* amorphous GeS2, reaction S-S + CH3OH → S-OCH3 + H-S of one molecule with one S-S bond, at one 2.06 Å bond picked for a low product, with the attacked S bonded to 1 S and 1 Ge, and the leaving S to 1 S and 1 Ge at an angle of 95° to the bond, with the molecule beside it, before it reacts: r²SCAN+rVV10 (remark: a learned potential made the glass) S(attacked)–S(leaving) distance 2.06 angstrom, internuclear distance r between the attacked sulfur and the oxygen of the attacking molecule 2.93 angstrom, d(O_molecule–H_transferred) 0.97 angstrom, distance between the leaving S and the transferred H 5.01 angstrom